Formula	Space group	System	Method	Remark	Result
Co5CuGa4 (110)	P4/mmm	4.0 Å film	HSE06 hybrid DFT	-	net magnetic moment μ 0.86 μ_B/atom
L12 Mn3Pt	Pm-3m	Sn incorporated on the Pt sublattice, 12.5% Sn	DFT (PBEsol)	doubtful	D(E) averaged from about 0.4 eV below to about 0.4 eV above EF 0.809 states/eV per atom; DOS spin polarization near EF 15.99 %; cell spin magnetic moment 3.147 μB; highest spin magnetic moment among all atomic sites 2.619 μB
TiCo5	Cmmm	(100) surface, 7.0 Å film	BEEF-vdW	doubtful	net magnetic moment μ 1.06 μ_B/atom
ordered Mg0.25Zn0.75O	Cmcm	neutral missing O atom (site 1 of 2), 32-atom cell	r2SCAN meta-GGA	-	average outward relaxation of the first-neighbor shell around the defect -0.153 Å; largest displacement of a host atom 0.257 Å
potassium polonide (111)	Fm-3m	4.8 Å film	DFT (PBEsol)	-	surface formation energy 0.15 J m-2
H4MnO2Cl2	C2/m	-	LDA+U	not the ground state	net magnetic moment μ 0.56 μ_B/atom
Cd3ZnS3Te	P1	neutral missing Zn atom (next to 4 S), 32-atom cell, from the pure elements	HSE06 hybrid DFT	doubtful: it includes the strain energy of another functional's geometry	defect formation energy 4.57 eV
TiGaAl	I41/amd	-	MGGAC	-	D(E) averaged from about 0.4 eV below to about 0.4 eV above EF 0.394 states/eV per atom
In15FeSe16	P3m1	-	r2SCAN+D3(BJ)	-	highest spin magnetic moment among all atomic sites 3.658 μB
β′-TiCu4	-	-	PET-OMat-S (machine-learned potential)	-	volume 12.7 Å³ per atom
MnCr2TeO8	Cmmm	(100) surface, 9.5 Å film	HSE06 hybrid DFT	not the ground state; doubtful	calculated energy band gap 0.66 eV
GdBi2O4Cl	P4/mmm	Sn incorporated on the Bi sublattice, under -3% of biaxial strain in the (001) plane, 12.5% Sn	DD-r2SCANH	-	calculated occupied-unoccupied gap 2.045 eV; cell spin magnetic moment 27 μB; highest spin magnetic moment among all atomic sites 6.900 μB
ordered Ta1.5Nb0.5O5	P1	neutral missing Ta atom (site 1 of 3), 28-atom cell, from the pure elements	DFT-LDA	doubtful: it includes the strain energy of another functional's geometry	defect formation energy 14.13 eV
Hf2NiP	P-1	-	r2SCAN meta-GGA	-	D(E) averaged from about 0.4 eV below to about 0.4 eV above EF 0.571 states/eV per atom
Ag5Cu2	I4/mmm	-	rMS-RPBEl	doubtful: it includes the strain energy of another functional's geometry	formation energy from the elements 0.04 eV per atom
TaNbW2Co8	P3m1	neutral Co vacancy (site 2 of 4), 36-atom cell	r2SCAN meta-GGA	-	D(E) averaged from about 0.4 eV below to about 0.4 eV above EF 1.044 states/eV per atom; DOS spin polarization near EF -28.61 %; cell spin magnetic moment 39.8 μB; highest spin magnetic moment among all atomic sites 1.752 μB